When neutral V$_\text{P}$ (site 1 of 2) in Al$_{2}$PAs [P$\bar{4}$m2] (supercell size: 24 atoms) is calculated with DFT (PBEsol) (remark: doubtful), the total spin magnetic moment of the cell is 0.334 μB and the largest atomic spin magnetic moment is 0.025 μB.
We ran DFT (PBE) on neutral V$_\text{K}$ in KPd$_{2}$O$_{3}$ [R$\bar{3}$m] (supercell size: 24 atoms) (remark: doubtful: the moment doesn't fit the electron count, so bands are partly filled on this k-mesh) and found that its total spin magnetic moment of the cell is 0.500 μB and its largest atomic spin magnetic moment is 0.070 μB.